Simulation summary

crystal; symmetry; case; method; remark; equilibrium activation energy of diffusion by Pd vacancies, from its most stable site (Pd-rich) [eV]; equilibrium activation energy of diffusion by Pd vacancies, from its most stable site (Si-rich) [eV]
Pd₂Si; P6̄2m; K solute, rich limits from the elemental reference phases or the onset of spontaneous vacancy formation, neglecting secondary compound phases; PBEsol on r²SCAN geometries; "the same calculation in r2SCAN missed its lab check; this route is in doubt"; 3.64; 1.42